First-principles data

Pd6Tl2B (#225) by DFT-PBE -> magnetization M 0.0 μB/atom
demicheleite-(Cl) (bismuth sulfochloride) by r2SCAN+rVV10 -> magnetization M 0.0 μB/atom
CsPtPS4 (#140) by DFT-PBE -> magnetization M 0.0 μB/atom
NaAlH4 (sodium alanate) (#88) by DFT-r2SCAN -> magnetization M 0.0 μB/atom